Computed values

DFT (PBEsol) gives HfIrIn [No. 189] a second-order elastic constant C33 of 186.6 GPa, a second-order elastic constant C44 of 92.10 GPa, a Voigt-Reuss-Hill Poisson ratio ν_VRH of 0.335, a longitudinal sound velocity vl (polycrystalline) of 4.175 km/s, an aggregate shear-wave velocity VS of 2.082 km/s and a θD from the mean sound velocity of 264.8 K.